AgBaGa3 in I-4m2 by PET-MAD-S 1.6 (machine-learned potential) → volume 22.7 Å³ per atom
ordered IrIn0.5Ga0.5 in P4/mmm by MS-PBEl → volume 15.2 Å³ per atom
Mg4STe2Se in Pm by r²SCAN+rVV10 → volume 28.5 Å³ per atom
HfIn2Zn in I-4m2 by PBEsol → volume 19.9 Å³ per atom